compound, space group, system, functional, remark, step formation energy per period [meV], step formation energy per length [meV/Å]
cubic cobalt (Co), Fm-3m, "B-steps, running along a close-packed direction with triangular microfacets, on the (111) surface, unreconstructed, one layer high, from the vicinal (775) surface with terraces 13.4 Å wide", RPBE on rescaled PBEsol geometries, the same calculation in r2SCAN+rVV10 missed its lab check, 376, 149.9